Calculated properties

Formula	Space group	Functional	Result
PdGaSb	P4₂/mmc, #131	r²SCAN	reflectance at 450 nm 64 %; reflectance at 550 nm 59 %; reflectance at 633 nm 66 %; reflectance at 650 nm 67 %
Ba₃TeSe₂	Immm, #71	r2SCAN+rVV10	B/G 1.73; longitudinal sound velocity 3.63 km s⁻¹; shear-wave speed cs 2.07 km s⁻¹; average elastic wave velocity vm 2.30 km s⁻¹; Debye temperature θD 203 K; κph,min 0.38 W m-1 K-1